At the HSE06 level, a Ge vacancy (V(Ge)) in rutile GeO2 in P42/mnm, No. 136 (charge -3, spin 1/2, about C1 symmetry, nucleus: Ge with 6 O at 1.74 to 1.97 Å, 1.91 Å from the atom with the most spin) (remark: the isotropic part lacks core polarization) shows a ⁷³Ge principal hyperfine coupling constant of smallest magnitude of 9.81 MHz, a ⁷³Ge principal hyperfine coupling constant of intermediate magnitude of 10.1 MHz and a largest-magnitude principal value of the ⁷³Ge hyperfine tensor of 11.0 MHz.

According to HSE06, a Ge self-interstitial (Ge(i)) in diamond-cubic Ge in Fd-3m, No. 227 (at the measured lattice, charge +1, spin 1/2, about Cs symmetry, nucleus: Ge with 4 Ge at 2.44 to 2.45 Å, 5.68 Å from the atom with the most spin, mean of 2 alike) (remark: this charge is never the stable one; the isotropic part lacks core polarization) has a ⁷³Ge principal hyperfine coupling constant of smallest magnitude of -9.86 MHz, a ⁷³Ge principal hyperfine coupling constant of intermediate magnitude of -9.97 MHz and a largest-magnitude principal value of the ⁷³Ge hyperfine tensor of -13.9 MHz.

According to HSE06, a Ge vacancy (V(Ge)) in zinc-blende Si0.5Ge0.5 (an ordered alloy, charge -1, spin 1/2, about Cs symmetry, nucleus: Ge with 4 Si at 2.40 to 2.42 Å, 6.26 Å from the atom with the most spin) (remark: a lower, rearranged state exists; the state is in doubt; the ground state is unsure; the isotropic part lacks core polarization) has a ⁷³Ge principal hyperfine coupling constant of smallest magnitude of -2.32 MHz, a ⁷³Ge principal hyperfine coupling constant of intermediate magnitude of -2.44 MHz and a largest-magnitude principal value of the ⁷³Ge hyperfine tensor of -5.08 MHz.